Simulation summary

[WC] CoMn2O4 (Fd-3m) (remark: not the ground state): density of states within about 0.4 eV of the Fermi level = 0.621 states/eV per atom, spin polarisation near the Fermi level = -95.68 %, largest spin moment on one atom = 2.182 μB
[r2SCAN] Co3PtSiGe (Pm), on the lattice of Co3NiSiGe: density of states within about 0.4 eV of the Fermi level = 0.478 states/eV per atom, spin polarisation near the Fermi level = -28.12 %, largest spin moment on one atom = 1.222 μB
[PBEsol] hafnium tungsten zirconium carbide (Hf₃W₃Zr₂C₄) (P3m1, no. 156): density of states within about 0.4 eV of the Fermi level = 0.655 states/eV per atom
[PBEsol] iron ruthenium cobalt silicide (FeRuCo₆Si₈) (R3, no. 146) (remark: doubtful): density of states within about 0.4 eV of the Fermi level = 0.535 states/eV per atom, spin polarisation near the Fermi level = -23.57 %